DFT results

Compound; Symmetry; System; Method; Remark; net spin moment [μB per atom]; experimental value
Na₄Ag₂Fe₃O₆; C2/c, #15; -; PBE+U; -; 0.00; -
VPt3S8; P2/m; on the lattice of VPt3Se8; LDA; -; 0.11; -
CoFe; Pm3̄m, #221; -; PBEsol; -; 2.21; saturation moment per atom = 2.35 μB (CuZn type, 0 K, ordered state)
Mn₂AuZn; P4/mmm, #123; -; LDA (VWN); not the ground state; 1.85; -